crystal, symmetry, method, result
AgAuCs4F, P21/m, r2SCAN meta-GGA, DOS(EF) 0.68 per eV per atom
LiTlUSe3, Cmcm, r2SCAN+rVV10 shifted to the HSE06 gap, refractive index along the a axis at 589 nm 2.87; real part of the refractive index for E ∥ b at 589 nm 2.64; index of refraction along c at a wavelength of 589 nm 2.85